According to r2SCAN+rVV10, Cl5Eu3HS [Cm] has a net moment of 2.10 μB/atom.